Computed values

rhombohedral Br4 H4 O3 S1 Zr4 (space group R3m) was studied in r2SCAN+D3(BJ), where its hole effective mass mh* harmonically averaged over directions equals 1.992 m₀ and its mixing enthalpy with respect to R3m ZrSHBr and R3m ZrOHBr equals 11.44 meV per atom. orthorhombic barium thiosilicate (space group Ama2) was studied in SCAN, where its hole effective mass mh* harmonically averaged over directions equals 1.305 m₀. Within r²SCAN, In3AsSSe2 (space group Pmn21) is found to have a hole effective mass mh* harmonically averaged over directions of 1.130 m₀. Within LDA, PbSn3SeS3 (space group Cm) is found to have a hole effective mass mh* harmonically averaged over directions of 0.167 m₀. Within HSE06+D3(BJ), CuS2C2O6F6 (space group P-1) is found to have a hole effective mass mh* harmonically averaged over directions of 2.745 m₀ and a largest atomic spin magnetic moment of 0.825 μB. Within r²SCAN, Gd2Ge2O7 (space group C2/m) (remark: doubtful) is found to have a hole effective mass mh* harmonically averaged over directions of 2.284 m₀. Within AM05, CaBiSbO6 (space group P312) is found to have a hole effective mass mh* harmonically averaged over directions of 3.536 m₀ and a mixing enthalpy with respect to P-31m CaBi2O6 and P-31m CaSb2O6 of 4.594 meV per atom. orthorhombic Se1 Sr4 Te3 (space group Cmmm) was studied in LAK, where its hole effective mass mh* harmonically averaged over directions equals 0.461 m₀. Within BEEF-vdW, monoclinic Cd1 S5 Sn5 Te1 (space group Cm) is found to have a hole effective mass mh* harmonically averaged over directions of 0.359 m₀. trigonal Ba1 Ir1 O6 Sb1 (space group P312) was studied in HISS, where its hole effective mass mh* harmonically averaged over directions equals 2.459 m₀ and its largest atomic spin magnetic moment equals 1.107 μB. Within optPBE-vdW, MgCd2Zn2Se5 (space group R3m) is found to have a hole effective mass mh* harmonically averaged over directions of 0.288 m₀. Within rVV10, monoclinic Br1 Co1 Te1 (space group C2/m) is found to have a hole effective mass mh* harmonically averaged over directions of 1.318 m₀, a shear modulus (VRH average) of 18.48 GPa, a VRH Young's modulus of 47.47 GPa and a Poisson's ratio νH in the Hill approximation of 0.284.